Simulation summary

DFT-r2SCAN gives NbN [Fm-3m] (in compression along [111], other stresses relaxed) (remark: in r2SCAN the structure is unstable, or nearly so, even before it's strained) a distance between the Nb-N neighbours that the load stretches most (at 10% compressive strain) of 2.196 Å, a distance between the Nb-N neighbours that the load stretches most (at 12% compressive strain) of 2.196 Å, a distance between the Nb-N neighbours that the load stretches most (at 14% compressive strain) of 2.200 Å, a distance between the Nb-N neighbours that the load stretches most (at 16% compressive strain) of 2.205 Å, a distance between the Nb-N neighbours that the load stretches most (at 17.3% compressive strain) of 2.208 Å and a distance between the Nb-N neighbours that the load stretches most (at 18% compressive strain) of 2.210 Å.